elementary step NH$_2$* + * → NH* + H* on CoSi$_2$(111) with Si termination / optB88-vdW//rev-vdW-DF2 (remark: not checked against measurements) / reaction energy at infinite separation of the adsorbed species 0.75 eV
GaAs (F-43m) with Si on 3.7% of the Ga sites (8.1×10²⁰ cm⁻³), periodic array of neutral dopants, at the undoped r2SCAN lattice, no spin-orbit coupling / DFT (r2SCAN) (remark: not checked against measurements) / conduction valley offset ΔE$_L$ from the band edge (undoped host) 0.410 eV / dopant-induced change in the L-valley offset from the conduction band edge 0.004 eV